Calculations on rhombohedral Ta3Nb2Mo2 in R-3m with DFT (r2SCAN) yield a unscreened plasma energy of free electrons of 6.40 eV, a least unscreened plasma energy over polarisations of 6.16 eV, a lowest plasmon of 10.64 eV, a plasmonic quality −ε1/ε2 at 633 nm of 0.09, a sunlight absorbed by an opaque piece of 34 % and a daylight through a 10 nm film of 19 %.
With DFT (r2SCAN), we obtain for orthorhombic CrAu14In in Amm2 a field gradient Vzz (Cr) of -1.47 ×10²¹ V/m², a field gradient's asymmetry (Cr) of 0.90, a quadrupole coupling size (Cr) of 5.32 MHz, a highest NQR line (Cr) of 3.00 MHz, a field gradient Vzz (In) of -4.36 ×10²¹ V/m² and a field gradient's asymmetry (In) of 0.33.
Calculations on trigonal Ti2Ni4GaAl in P-3m1 with DFT (r2SCAN) yield a mean Bader basin volume (Ti) of 10.0 Å³, a mean Bader basin volume (Ni) of 15.9 Å³, a mean Bader basin volume (Ga) of 13.9 Å³ and a mean Bader basin volume (Al) of 6.8 Å³.
With DFT (r2SCAN), we obtain for Ba8RhAu2Ga in Cmmm an electrons per atom (filled shells, Ba 5p) of 6.0, a band centre from the Fermi level (filled shells, Ba 5p) of -14.41 eV, an electrons per atom (filled shells, Rh 4d) of 9.1, a band centre from the Fermi level (filled shells, Rh 4d) of -1.89 eV, an electrons per atom (filled shells, Au 5d) of 9.9 and a band centre from the Fermi level (filled shells, Au 5d) of -4.86 eV.